{"formula": "ZrAu3", "sg": "Pmmn", "xc": "r²SCAN+rVV10", "crystal density [g/cm3]": 15.73, "decomposition energy ΔEd (compound minus competing phases) [meV atom⁻¹]": -20, "crystal binding energy relative to isolated atoms [eV/atom]": 4.91, "total density of states (TDOS) at EF [per eV per atom]": 0.48}
{"formula": "NbS6Ta2", "sg": "#63", "xc": "r2SCAN meta-GGA", "crystal density [g/cm3]": 5.81, "decomposition energy ΔEd (compound minus competing phases) [meV atom⁻¹]": 1, "crystal binding energy relative to isolated atoms [eV/atom]": 5.66, "total density of states (TDOS) at EF [per eV per atom]": 0.35}
{"formula": "B2Rh3Tb", "sg": "#191", "xc": "r2SCAN meta-GGA", "crystal density [g/cm3]": 10.35, "decomposition energy ΔEd (compound minus competing phases) [meV atom⁻¹]": -1, "total density of states (TDOS) at EF [per eV per atom]": 0.36}
{"formula": "CoCuGe2Hf2", "sg": "#26", "xc": "r2SCAN meta-GGA", "crystal density [g/cm3]": 11.20, "decomposition energy ΔEd (compound minus competing phases) [meV atom⁻¹]": 15, "crystal binding energy relative to isolated atoms [eV/atom]": 5.43, "total density of states (TDOS) at EF [per eV per atom]": 0.23}
{"formula": "Ac3N2", "sg": "#166", "xc": "r²SCAN+D4", "crystal density [g/cm3]": 9.28, "decomposition energy ΔEd (compound minus competing phases) [meV atom⁻¹]": 31, "total density of states (TDOS) at EF [per eV per atom]": 0.62}
{"formula": "CaSbSc", "sg": "#139", "xc": "r²SCAN+rVV10", "crystal density [g/cm3]": 4.19, "decomposition energy ΔEd (compound minus competing phases) [meV atom⁻¹]": -3, "crystal binding energy relative to isolated atoms [eV/atom]": 4.08, "total density of states (TDOS) at EF [per eV per atom]": 0.49}
{"formula": "Fe2WO6", "sg": "Pbcn", "xc": "r²SCAN+U", "crystal density [g/cm3]": 6.82, "decomposition energy ΔEd (compound minus competing phases) [meV atom⁻¹]": 10}
{"formula": "O2ScZr", "sg": "#166", "case": "without spin polarization", "xc": "r2SCAN meta-GGA", "crystal density [g/cm3]": 6.03, "crystal binding energy relative to isolated atoms [eV/atom]": 6.70, "total density of states (TDOS) at EF [per eV per atom]": 0.413}
{"formula": "FeGaMnO4", "sg": "#74", "xc": "r²SCAN+U", "crystal density [g/cm3]": 5.30, "decomposition energy ΔEd (compound minus competing phases) [meV atom⁻¹]": 8}
{"formula": "MoPd3Pt3", "sg": "#176", "xc": "r2SCAN meta-GGA", "crystal density [g/cm3]": 15.77, "decomposition energy ΔEd (compound minus competing phases) [meV atom⁻¹]": -9, "crystal binding energy relative to isolated atoms [eV/atom]": 5.20, "total density of states (TDOS) at EF [per eV per atom]": 0.65}
{"formula": "S3Y4", "sg": "#65", "xc": "r2SCAN meta-GGA", "crystal density [g/cm3]": 4.58, "decomposition energy ΔEd (compound minus competing phases) [meV atom⁻¹]": 1, "crystal binding energy relative to isolated atoms [eV/atom]": 5.57, "total density of states (TDOS) at EF [per eV per atom]": 0.45}
{"formula": "InN8Ti7", "sg": "#225", "xc": "r2SCAN meta-GGA", "crystal density [g/cm3]": 5.89, "decomposition energy ΔEd (compound minus competing phases) [meV atom⁻¹]": 184, "crystal binding energy relative to isolated atoms [eV/atom]": 6.15, "total density of states (TDOS) at EF [per eV per atom]": 0.47}